DFT results

When a ZnSe (110) [F-43m]/ZnSnAs2 (110) [I-42d] junction is calculated with r2SCAN+rVV10 with dielectric-dependent hybrid r2SCAN band edges (remark: not checked against measurements), the valence band step from ZnSnAs2 to ZnSe is -1.16 eV and the conduction band step from ZnSnAs2 to ZnSe is 0.96 eV.

We ran r2SCAN+rVV10 with HSE06 band edges on a ZrCoBi (110) [F-43m]/SiB3 (010) [Imma] junction and found that its valence band step from SiB3 to ZrCoBi is 0.71 eV and its conduction band step from SiB3 to ZrCoBi is -0.18 eV.

When a ScAl3N4 (010) [Cm] [wurtzite (11-20)]/Ta3N5 (110) [Cmcm] junction is calculated with r2SCAN+rVV10 with HSE06 band edges, the valence band step from Ta3N5 to ScAl3N4 is -0.37 eV and the conduction band step from Ta3N5 to ScAl3N4 is 2.44 eV.

We ran r2SCAN+rVV10 with HSE06 band edges on a Sc2O3 (110) [Ia-3]/HfO2 (110) [Fm-3m] junction and found that its valence band step from HfO2 to Sc2O3 is -0.44 eV and its conduction band step from HfO2 to Sc2O3 is -0.19 eV.

We ran r2SCAN+rVV10 with HSE06 band edges on an In2O3 (100) [Ia-3]/PbTe (100) [Fm-3m] junction and found that its valence band step from PbTe to In2O3 is -2.80 eV.

When a Cu2CdGeSe4 (001) [I-42m]/InGaP2 (001) [P-4m2] [zincblende (100)] junction is calculated with r2SCAN+rVV10 with HSE06 band edges, the valence band step from InGaP2 to Cu2CdGeSe4 is -0.71 eV and the conduction band step from InGaP2 to Cu2CdGeSe4 is -1.66 eV.

We ran r2SCAN+rVV10 with HSE06 band edges on P4mm PbTiO3(100) on F-43m ZnTe(110) and found that its valence band step from ZnTe to PbTiO3 is -1.09 eV and its conduction band step from ZnTe to PbTiO3 is -0.27 eV.

We ran r2SCAN+rVV10 with HSE06 band edges on a GaN (11-20) [P6_3mc]/MoO3 (100) [Pnma] junction and found that its valence band step from MoO3 to GaN is 2.33 eV and its conduction band step from MoO3 to GaN is 2.32 eV.

We ran r2SCAN+rVV10 on a ZnSe (110) [F-43m]/Ga2AsP (112) [P-4m2] [zincblende (110)] junction, lattice match 2 (remark: not checked against measurements) and found that its valence band step from Ga2AsP to ZnSe is -0.68 eV and its conduction band step from Ga2AsP to ZnSe is -0.29 eV.

When Pbca PdS2(001) on I4/mmm Ba4As2O(001) is calculated with r2SCAN+rVV10 with HSE06 band edges, the valence band step from Ba4As2O to PdS2 is -0.54 eV and the conduction band step from Ba4As2O to PdS2 is -0.77 eV.

We ran r2SCAN+rVV10 with HSE06 band edges on a SiS2 (110) [Ibam]/SnSe2 (0001) [P-3m1] junction and found that its valence band step from SnSe2 to SiS2 is -0.47 eV and its conduction band step from SnSe2 to SiS2 is 2.14 eV.

When a Cu2SiSe3 (010) [Cc]/Gd2O3 (110) [Ia-3] junction is calculated with r2SCAN+rVV10 with HSE06 band edges (remark: 4f levels left out), the valence band step from Gd2O3 to Cu2SiSe3 is 3.14 eV and the conduction band step from Gd2O3 to Cu2SiSe3 is -0.84 eV.